Computed values

Crystal; Space group; Method; Result; experiment
C12H9Cl4N2O2; P-1; r2SCAN+rVV10 shifted to the HSE06 gap; "refractive index at 589 nm for light polarized at 33° to a 1.28; refractive index at 589 nm in a direction 25° from the b axis 2.09; n(589 nm) at 51° from c 2.26"; -
Ga2Sr3Sb4; C2/c; r2SCAN+rVV10 shifted to the HSE06 gap; "n(589 nm) at 45° from c 3.85; refractive index at 589 nm for light polarized at 43° to a 4.42; index of refraction for b-polarized light (589 nm) 4.68"; -
(H3O)Cl·5H2O; Pbcm; r2SCAN+rVV10 shifted to the HSE06 gap; "n (E ∥ a, λ = 589 nm) 1.48; index of refraction for b-polarized light (589 nm) 1.50; n (E ∥ c, λ = 589 nm) 1.52"; -
NpTlRbF6; P-31c; r2SCAN shifted to the HSE06 gap; "refractive index perpendicular to the c axis at 589 nm 1.55; n (E ∥ c, λ = 589 nm) 1.54"; -
BaV2MoO8; C2/m; r2SCAN+U shifted to the HSE06 gap; "n(589 nm) at 12° from c 2.36; index of refraction for b-polarized light (589 nm) 2.45; refractive index at 589 nm for light polarized at 13° to a 2.56"; -
YLiAs2O7; C2; r2SCAN shifted to the HSE06 gap; "refractive index at 589 nm for light polarized at 8° to a 1.71; principal refractive index at 589 nm (axis nearly normal to the ab plane) 1.72; index of refraction for b-polarized light (589 nm) 1.73"; -
BiLaO3; Pnma; r2SCAN shifted to the HSE06 gap + SOC; "n (E ∥ a, λ = 589 nm) 2.24; index of refraction for b-polarized light (589 nm) 2.29; n (E ∥ c, λ = 589 nm) 2.35"; -
MgNH; P6/m; r2SCAN shifted to the HSE06 gap; "refractive index perpendicular to the c axis at 589 nm 1.74; n (E ∥ c, λ = 589 nm) 1.77"; -
Tl2RbClF2; P21/m; r2SCAN+rVV10 shifted to the HSE06 gap; "n(589 nm) at 4° from c 1.91; index of refraction for b-polarized light (589 nm) 2.00; refractive index nearly perpendicular to (100) at a wavelength of 589 nm 2.04"; -
Sr2P7Br; P21/m; r2SCAN shifted to the HSE06 gap; "n(589 nm) at 21° from c 2.83; refractive index at 589 nm for light polarized at 26° to a 2.94; index of refraction for b-polarized light (589 nm) 2.97"; -
barium chromate; I41/a; r2SCAN shifted to the HSE06 gap; "refractive index perpendicular to the c axis at 589 nm 2.12; n (E ∥ c, λ = 589 nm) 2.08"; BaCrO4 (hashemite, Pnma): refractive index = 1.96 (at 589 nm, orthorhombic)
CrScCu2O4; P-3m1; r2SCAN+U shifted to the HSE06 gap; "refractive index perpendicular to the c axis at 589 nm 2.48; n (E ∥ c, λ = 589 nm) 2.25"; -